Calculated properties

interstitial H in amorphous In-Hf-Zn oxide (In:Hf:Zn = 3:1:2), mean over 3 sites with 1 In + 1 Zn around the site, Fermi level at the conduction band minimum, against ½H2 by HSE06 (remark: a learned potential made the glass; not checked against measurements) -> formation energy (charge -1, counting only the hydride at -1) 0.60 eV
HCOO/Mo(321) with 1.2 preadsorbed C6H5C2H5 per nm², 1.67 nm² cell, PhEt: ethylbenzene by r2SCAN+rVV10//rev-vdW-DF2 (remark: the same calculation in rev-vdW-DF2 missed its lab check on clean surfaces) -> formation energy (against H2O(g), CH4(g) and H2(g)) -0.36 eV
SiH3SiH2 on Ir(111) precovered with C5HF6O2 (hfac) at 1.9 per nm², 1.61 nm² cell, hfac: hexafluoroacetylacetonate by r2SCAN+rVV10//rev-vdW-DF2 (remark: the same calculation in rev-vdW-DF2 missed its lab check on clean surfaces; an adsorbed state may be short-lived; only a state on top of the layer, and a chemisorbed one may have been missed) -> formation energy (against SiH4(g) and H2(g)) 1.48 eV
O vacancy near the Al2O3/As-terminated In0.5Ga0.5As(001) interface, 1.3 Å into the amorphous Al2O3 from interface 2, the lower As-terminated (001) face of In0.5Ga0.5As against Al2O3, at a site bonded to 3 Al, Fermi level at the VBM of In0.5Ga0.5As, against O2 molecules by r2SCAN (remark: one site in one model; includes a wider rearrangement of the stack; not checked against measurements) -> formation energy (charge +1) 6.19 eV
near-interface C_Si in SiO2/4H-SiC (polar faces), 1.7 Å into the amorphous SiO2 from interface 1, the Si face, (0001), of 4H-SiC against SiO2, at a site bonded to 4 O, Fermi level at the VBM of 4H-SiC, against graphite and Si by HSE06 (remark: one site in one model; not checked against measurements) -> formation energy (charge 0) 5.79 eV
Zn_Al near the a-Al2O3/a-InGaZn4O7 interface, 1.9 Å into the amorphous Al2O3 from interface 2, at a site bonded to 5 O, Fermi level at the VBM of amorphous InGaZn4O7, against hcp Zn and fcc Al by HSE06 (remark: one site in one model; not converged with the cell's size; a hybrid's energy for a metal is a doubtful reference; not checked against measurements) -> formation energy (charge 0) 6.31 eV, formation energy (charge -1) 6.89 eV
adsorbed Ti(CH3CH(CH2)O) on Ti5Si3(0001) with mixed Si/Ti termination by optB88-vdW//rev-vdW-DF2 (remark: the same calculation in rev-vdW-DF2 missed its lab check) -> formation energy (against Ti(s), CH4(g), H2O(g) and H2(g)) -0.45 eV
O atom adsorbed on the Rh(100) surface by optB88-vdW//rev-vdW-DF2 (remark: the same calculation in rev-vdW-DF2 missed its lab check) -> formation energy (against H2O(g) and H2(g)) 0.19 eV
atomic H adsorbed on Co/Si-terminated CoSi(100) precovered with 5.1 I per nm², 1.17 nm² cell by RPBE//rev-vdW-DF2 (remark: the same calculation in rev-vdW-DF2 missed its lab check on clean surfaces; the search may have missed a lower arrangement of the layer) -> formation energy (against H2(g)) 0.00 eV, change in adsorption energy from the clean surface (positive if weaker) 0.12 eV
Hf(cyclo[C(CH2)CHCHCHCH])(MeCp) adsorbed on Hf/N-terminated HfN(100) by r2SCAN+rVV10//rev-vdW-DF2 (remark: the same calculation in rev-vdW-DF2 missed its lab check; an adsorbate's ring lies on the surface, and has nearly left its metal) -> formation energy (against Hf(s), CH4(g) and H2(g)) 10.39 eV
CF3CCHC(CF3)O adsorbed on the Al/Cu-terminated (101) surface of θ-CuAl2 by RPBE//rev-vdW-DF2 (remark: the same calculation in rev-vdW-DF2 missed its lab check) -> formation energy (against H2O(g), CH4(g), HF(g) and H2(g)) 10.50 eV
RuH(PF3) on the mixed aluminum/ruthenium-terminated RuAl (110) surface by RPBE//rev-vdW-DF2 (remark: the same calculation in rev-vdW-DF2 missed its lab check; a ligand is bound by another atom than usual) -> formation energy (against Ru(s), HF(g), PH3(g) and H2(g)) -1.32 eV
interstitial Cl in amorphous Ga-Zn oxide (Ga:Zn = 5:1), at a site where it rests at charge -1 as a chloride ion, with Cl bonded to Zn at 2.35 Å, Ga at 2.52 Å, Fermi level at the conduction band minimum, against ½Cl2 by r2SCAN (remark: a learned potential made the glass; not checked against measurements; one site in one model; includes a lasting rearrangement of the glass) -> formation energy (charge -1) -1.03 eV
Ni(tmeda)(C2H4)Cl adsorbed on Al-terminated Ni2Al3(10-11), tmeda: tetramethylethylenediamine by rev-vdW-DF2 (remark: this method missed its lab check; some starts fell apart, so it may be short-lived) -> formation energy (against Ni(s), CH4(g), NH3(g), HCl(g) and H2(g)) 4.45 eV
nitrogen vacancy near the Al2SiO5/GaN(0001) interface, 3.5 Å into the GaN from interface 2, the N face, (000-1), of GaN against Al2SiO5, at a site bonded to 4 Ga, Fermi level at the VBM of GaN, against N2 molecules by HSE06 (remark: one site in one model; not converged with the cell's size; an unsure charge correction; not checked against measurements) -> formation energy (charge +3) -2.02 eV, formation energy (charge +2) -0.61 eV
CH2C(CH2)N adsorbed on the mixed nickel/silicon-terminated (111) face of NiSi already carrying 2.6 nickel adatoms per square nanometer, supercell area of 1.16 nm² by RPBE//rev-vdW-DF2 (remark: the same calculation in rev-vdW-DF2 missed its lab check on clean surfaces) -> formation energy (against CH4(g), NH3(g) and H2(g)) 4.27 eV
an O vacancy near the interface of Al2O3 on Ga-terminated GaAs(001), 5.9 Å into the amorphous Al2O3 from interface 2, the lower cation-terminated (001) face of GaAs against Al2O3, at a site bonded to 3 Al, Fermi level at the VBM of GaAs, against O2 molecules by HSE06 (remark: one site in one model; not checked against measurements) -> formation energy (charge +1) 5.30 eV, formation energy (charge 0) 6.17 eV
Sn_Ga near the a-HfO2/a-InGa3Zn2O8 interface, 2.6 Å into the amorphous InGa3Zn2O8 from interface 1, at a site bonded to 4 O, Fermi level at the VBM of amorphous InGa3Zn2O8, against grey Sn and α-Ga by r2SCAN (remark: one site in one model; not checked against measurements) -> formation energy (charge +1) -0.13 eV
interstitial H near SiO2 on polar Al0.25Ga0.75N faces, 3.6 Å deep in amorphous SiO2, from the N-face Al0.25Ga0.75N(000-1) interface (no. 2), bonded to 1 O (charge +1) or 1 Ga (charge -1), E_F at the Al0.25Ga0.75N valence-band edge, referred to H2 molecules by HSE06 (remark: one site in one model; not checked against measurements) -> formation energy (charge +1) -2.99 eV
interstitial H near the interface of HfO2/SiO2 on Si(110), 3.4 Å into the Si from interface 1, the upper (110) face of Si against SiO2, bonded to 2 Si at charge +1, bonded to 1 Si at charge -1, Fermi level at the VBM of Si, against H2 molecules by HSE06 (remark: one site in one model; its depth differs with its charge; not checked against measurements) -> formation energy (charge -1) 2.47 eV
O vacancy near the interface of Al2O3/SiO2 on Si(001), 2.6 Å into the amorphous SiO2 from interface 4, the lower (001) face of Si against SiO2, at a site bonded to 2 Si, Fermi level at the VBM of Si, against O2 molecules by HSE06 (remark: one site in one model; not checked against measurements) -> formation energy (charge 0) 5.50 eV
Ni(CH2CHCH2)Cp adsorbed on Ni-terminated δ-Ni2Si(100) (axes b < a < c) precovered with 1.9 CH2CHCH2 per nm², 1.05 nm² cell by rev-vdW-DF2 (remark: this method missed its lab check on clean surfaces) -> formation energy (against Ni(CH2CHCH2)Cp(g)) -2.03 eV
In vacancy in the interface region of HfO2 on In-terminated InAs(001), 1.0 Å into the InAs from interface 2, the lower cation-terminated (001) face of InAs against HfO2, at a site bonded to 2 As + 2 O, Fermi level at the VBM of InAs, against tetragonal In by r2SCAN (remark: one site in one model; the defect moves or rebonds away from this site; not checked against measurements) -> formation energy (charge +3) 1.49 eV, formation energy (charge +2) 1.76 eV, formation energy (charge +1) 1.55 eV, formation energy (charge 0) 2.25 eV, formation energy (charge -1) 2.65 eV
O interstitial near the amorphous HfO2/amorphous In3GaZn2O8 interface, 1.4 Å into the amorphous HfO2 from interface 2, bonded to 2 Hf + 1 O at charge 0, bonded to 2 Hf + 1 Zn at charge -2, Fermi level at the VBM of amorphous In3GaZn2O8, against O2 molecules by HISS (remark: one site in one model; not checked against measurements) -> formation energy (charge 0) 0.72 eV
atomic H adsorbed on Si-terminated MnP-type RhSi(011) (axes b < a < c) precovered with 12.6 H per nm², supercell area of 1.58 nm² by optB88-vdW//rev-vdW-DF2 (remark: the same calculation in rev-vdW-DF2 missed its lab check on clean surfaces) -> formation energy (against H2(g)) 0.15 eV, change in adsorption energy from the clean surface (positive if weaker) 0.47 eV
amorphous indium gallium oxide (2:1 In:Ga) with one O replaced by F, at an O site with original Ga–O bonds of 1.87 and 1.89 Å and In–O bonds of 2.41 and 2.47 Å, E_F at the CBM, referenced to ½F2 and ½O2 by DD-PBE0 (remark: a learned potential made the glass; not checked against measurements; one site in one model; includes a lasting rearrangement of the glass) -> formation energy (charge +1) -0.11 eV
missing Ge atom close to the Al2O3/Ge(001) heterointerface, 0.6 Å into the Ge from interface 1, the upper (001) face of Ge against Al2O3, at a site bonded to 2 Ge + 2 O, Fermi level at the VBM of Ge, against Ge by HISS (remark: one site in one model; includes a wider rearrangement of the stack; its rebonding leaves an atom further out short of a bond; not converged with the cell's size; not checked against measurements) -> formation energy (charge 0) 2.16 eV
interstitial O near the interface of Si4O5N2 on Si(001), 0.5 Å into the amorphous Si4O5N2 from interface 1, bonded to 2 Si at charge 0, Fermi level at the VBM of Si, against O2 molecules by HISS (remark: one site in one model; the defect moves or rebonds away from this site; not checked against measurements) -> formation energy (charge 0) -4.93 eV
an O vacancy near the interface of HfO2 on GaN(0001), 3.7 Å into the amorphous HfO2 from interface 1, the Ga face, (0001), of GaN against HfO2, at a site bonded to 3 Hf, Fermi level at the VBM of GaN, against O2 molecules by HSE06 (remark: one site in one model; not checked against measurements) -> formation energy (charge 0) 6.21 eV
interstitial-type H defect near the interface of an orthorhombic Hf0.5Zr0.5O2(100) layer on non-crystalline SiO2, 2.3 Å into the orthorhombic Hf0.5Zr0.5O2 from interface 1, bonded to 1 O at charge +1, bonded to 1 Si at charge -1, Fermi level at the VBM of orthorhombic Hf0.5Zr0.5O2, against H2 molecules by HSE06 (remark: one site in one model; the H stays a proton, with its electrons on the stack's own atoms; not checked against measurements) -> formation energy (charge 0) 2.55 eV
O vacancy near the amorphous Y2O3/amorphous SiO2 interface, 2-coordinated site (all Si) in a-SiO2, 5.6 Å away from interface 1, E_F at the top of the a-Y2O3 valence band, μ set by molecular O2 by r2SCAN (remark: one site in one model; includes a wider rearrangement of the stack; an unsure charge correction; not checked against measurements) -> formation energy (charge +2) 3.36 eV
CHOH(ads) on F-precovered Ru(0001) with an F areal density of 11.8 × 10^14 cm⁻², supercell area of 1.02 nm² by rev-vdW-DF2 (remark: this method missed its lab check on clean surfaces) -> formation energy (against CH4(g), H2O(g) and H2(g)) 1.34 eV